Computed values

We ran DFT-PBE on Mn3Ni6InGa2(10-10) surface (P-3m1) (t_film = 10.8 Å) and found that its nearest-neighbor distance averaged over all atoms is 2.453 Å, its slab thickness between the outermost nuclei is 9.546 Å and its closest atom–atom distance is 2.332 Å.
When HfSnSe3Te (P3m1) is calculated with DFT (LDA), the average DOS within approximately ±0.4 eV of the Fermi level is 0.168 states/eV per atom.